{"compound": "dipotassium dimolybdate", "space_group": "P-1", "method": "r2SCAN", "stabilization energy due to electron self-trapping [eV]": 0.86, "electron polaron level below the CBM [eV]": 2.01, "E_CBM − E_level for an electron self-trapped on molybdenum [eV]": 2.01}
{"compound": "Hf2SbN2", "space_group": "C2/m", "method": "r2SCAN", "volume per atom [Å³ per atom]": 19.2}